K2FeSe2 (Ibam) by r²SCANh -> maximum local spin moment 3.470 μ_B